Calculated properties

With r²SCAN+rVV10 on rescaled PBEsol geometries, we obtain for adsorbed B* on the (110) facet of molybdenum in Im$\bar{3}$m (unreconstructed vicinal (5 4 $\bar{1}$) surface, steps along [1$\bar{1}$1], 11.5 Å terraces, one B per 8.1 Å of step, B at the step bonded to 2 step-foot, 1 terrace and 1 step-edge Mo) (remark: not checked against measurements) an energy relative to its best terrace site of -0.46 eV.